Calculated properties

crystal & space group & theory & calculated widest gap near the Fermi level [eV] & calculated gap between filled and empty levels [eV] \\
\hline
Ga2AlP3 & P-4m2 & DD-r2SCANH & 2.438 & 2.438 \\